Formula & Symmetry & System & Theory & Result \\
\hline
TaSiC2 & P63mc & (11-20) surface, 6.4 Å film & PBE & mean nearest-neighbour (NN) spacing 1.894 Å; separation of the film's two opposite outermost atomic planes 4.954 Å; minimum nearest-neighbour distance 1.806 Å \\
Pd & - & (110) film, about 8 Å thick, with Pt for the outermost Pd & PBE & mean nearest-neighbour (NN) spacing 2.688 Å; geometric thickness (center to center of the outermost atoms) 6.730 Å; substituent–host nearest-neighbor distance in the film 2.687 Å \\
(001) Sn4Ge3 surface & C2/m, #12 & 6.2 Å thin film & PBE & mean nearest-neighbour (NN) spacing 2.853 Å; separation of the film's two opposite outermost atomic planes 3.785 Å; minimum nearest-neighbour distance 2.817 Å \\
(11-20) ordered Ga0.8Al0.2As surface & R3m, #160 & 4.1 Å thin film & PBE & mean nearest-neighbour (NN) spacing 2.426 Å; separation of the film's two opposite outermost atomic planes 2.540 Å; minimum nearest-neighbour distance 2.418 Å \\
Ta3B2 & - & (100) film, about 9 Å thick, with Nb for the outermost Ta & PBE & mean nearest-neighbour (NN) spacing 2.170 Å; geometric thickness (center to center of the outermost atoms) 8.088 Å; substituent–host nearest-neighbor distance in the film 2.280 Å \\
TlAlSSe & R3m & (11-20) surface, 7.3 Å film & PBEsol & mean nearest-neighbour (NN) spacing 2.519 Å; separation of the film's two opposite outermost atomic planes 6.962 Å; minimum nearest-neighbour distance 2.273 Å \\
(110) CoNiSi4 surface & I4_1/amd, #141 & 5.7 Å thin film & PBEsol & mean nearest-neighbour (NN) spacing 2.288 Å; separation of the film's two opposite outermost atomic planes 3.819 Å; minimum nearest-neighbour distance 2.263 Å \\
(001) NbPS surface & Immm, #71 & 17.9 Å thin film & PBEsol & mean nearest-neighbour (NN) spacing 2.439 Å; separation of the film's two opposite outermost atomic planes 16.59 Å; minimum nearest-neighbour distance 2.232 Å \\